Calculated properties

crystal & space group & functional & result \\
\hline
Na$_{3}$MoRh$_{2}$As$_{3}$ & P2$_{1}$/m & r²SCAN & decomposition energy (negative if stable) 3 meV/atom; total DOS at the Fermi energy 0.30 per eV per atom \\
ScRhSi$_{2}$ & Pnma & r²SCAN & decomposition energy (negative if stable) -33 meV/atom; total DOS at the Fermi energy 0.17 per eV per atom \\
Tb2PdAl3 & R-3m & GGA-PBE & decomposition energy (negative if stable) 14 meV/atom \\
K$_{3}$Ag$_{2}$Te$_{2}$Cl & R$\bar{3}$m & r2SCAN+rVV10 & decomposition energy (negative if stable) 10 meV/atom \\
K$_{2}$LiScSb$_{2}$ & Ibam & r²SCAN & decomposition energy (negative if stable) -53 meV/atom \\
Sb (elemental antimony) & Pm$\bar{3}$m & GGA-PBE & decomposition energy (negative if stable) 52 meV/atom \\
RaBaPb & Pnma & r2SCAN+rVV10 & decomposition energy (negative if stable) -16 meV/atom \\
K$_{6}$LaSb$_{3}$ & C2/m & r2SCAN+rVV10 & decomposition energy (negative if stable) 38 meV/atom \\